formula  space group  method  shear modulus [GPa]  Young's modulus [GPa]  experimental value
Er2CTe  P63/mmc, no. 194  r2SCAN+rVV10  68  167  -
BaCdSbP  I4/mmm, no. 139  r2SCAN+rVV10  32  79  -
InAlSeS2  Cc, no. 9  r²SCAN  19  46  -
YZr4O9  P1  r²SCAN  77  204  -
molybdenum  -  r²SCAN  127  330  shear modulus = 121 GPa (bcc), Young's modulus = 324 GPa (wire)
SrIn2Se4  Fddd, no. 70  r2SCAN+rVV10  19  48  -
LaPdO3  Pnma, no. 62  r²SCAN  34  95  -
Ag2CdSiTe4  I-4, no. 82  r2SCAN+rVV10  14  38  -
In3O3(BO3)  Cm, no. 8  r²SCAN  53  143  -
Y4CN  Imma  r²SCAN  46  115  -
Ag2MgSiSe4  I-42m, no. 121  r2SCAN+rVV10  14  38  -
CoPtAsO6  P312, no. 149  r2SCAN+U  147  370  -